Computed values

SiO₂/Si₀.₇₅Ge₀.₂₅(110) strained to Si, Si dangling bond (backed by three Si, a centre of the Pb family) near the interface, 0.7 Å into the Si0.75Ge0.25 from interface 2, total charge 0, reaction: Si• + H2 → Si-H + H
functional: DFT-r2SCAN
remark: one path at one site in one model; the released atom ends up bonded, not free; the same calculation in HSE06 missed its lab check
EIS relative to neutral DB + H₂(g): 0.47 eV
apparent activation energy relative to the separated neutral dangling bond and gas-phase H₂: 1.48 eV
EFS − E(DB⁰) − E(H₂, gas): 0.87 eV
reaction energy referenced to isolated reactants, with the products fully separated: 1.30 eV